Calculated properties

crystal; system; functional; remark; E^f (q = +3) [eV]
In interstitial near the amorphous HfO2/amorphous InGaZn4O7 interface; 1.6 Å into the amorphous InGaZn4O7 from interface 1, bonded to 5 O at charge +3, Fermi level at the VBM of amorphous InGaZn4O7, against tetragonal In; HISS; "one site in one model; includes a wider rearrangement of the stack; not converged with the cell's size; a hybrid's energy for a metal is a doubtful reference; not checked against measurements"; -9.02